First-principles data

MACE-MPA-0 (machine-learned potential) gives In6Sb5N in P31m a shear modulus (Hill average) of 19.55 GPa, a Young's modulus (Hill average) of 51.65 GPa, an elastic constant C11 of 72.49 GPa, an elastic constant C12 of 39.15 GPa, an elastic constant C13 of 29.99 GPa and an elastic constant C33 of 89.05 GPa.
PET-OMAD-S (machine-learned potential) predicts that trigonal SiC in P3m1 has a shear modulus (Hill average) of 177.4 GPa, a Young's modulus (Hill average) of 416.5 GPa and an energy relative to the P63mc structure of 1.07 meV/atom. As measured, SiC (phase not stated) has a shear modulus of 187 GPa (ceramic) and a Young's modulus of 400 GPa (fiber).
MACE-MPA-0 (machine-learned potential) predicts that monoclinic MgCuZn2O4 in Cm has a shear modulus (Hill average) of 32.29 GPa, a Young's modulus (Hill average) of 88.98 GPa, a Poisson's ratio (Hill average) of 0.378, a longitudinal speed of sound in a polycrystal of 5.854 km/s, a transverse speed of sound in a polycrystal of 2.596 km/s and an elastic Debye temperature of 378.5 K.
PET-OMat-S (machine-learned potential) gives HfGeO4 in Cmmm a shear modulus (Hill average) of 106.6 GPa, a Young's modulus (Hill average) of 272.6 GPa, a Poisson's ratio (Hill average) of 0.279, a longitudinal speed of sound in a polycrystal of 6.700 km/s, a transverse speed of sound in a polycrystal of 3.709 km/s and an elastic Debye temperature of 548.9 K.
PET-OMat-S (machine-learned potential) predicts that monoclinic Ge3C in Cm has a shear modulus (Hill average) of 54.00 GPa, a Young's modulus (Hill average) of 133.7 GPa, a Poisson's ratio (Hill average) of 0.238, a longitudinal speed of sound in a polycrystal of 5.363 km/s, a transverse speed of sound in a polycrystal of 3.146 km/s and an elastic Debye temperature of 400.0 K.
PET-OMat-S (machine-learned potential) gives hexagonal TaSiC2 in P63mc a shear modulus (Hill average) of 88.55 GPa, a Young's modulus (Hill average) of 230.2 GPa, an elastic constant C11 of 343.5 GPa, an elastic constant C12 of 109.9 GPa, an elastic constant C13 of 113.3 GPa and an elastic constant C33 of 367.4 GPa.
PET-OMat-S (machine-learned potential) predicts that tetragonal Fe2CoPd in I4/mmm has a shear modulus (Hill average) of 48.68 GPa, a Young's modulus (Hill average) of 131.1 GPa, a Poisson's ratio (Hill average) of 0.346, a longitudinal speed of sound in a polycrystal of 4.778 km/s, a transverse speed of sound in a polycrystal of 2.318 km/s and an elastic Debye temperature of 332.4 K.
GGA-PBEsol gives WS3 in P4/ncc a shear modulus (Hill average) of 20.80 GPa, a Young's modulus (Hill average) of 50.78 GPa, an elastic constant C11 of 149.5 GPa, an elastic constant C12 of 32.12 GPa and an elastic constant C13 of 12.45 GPa.